Computed values

* Al3AsSb2 in P6_3mc: r²SCAN formation energy per atom -0.34 eV per atom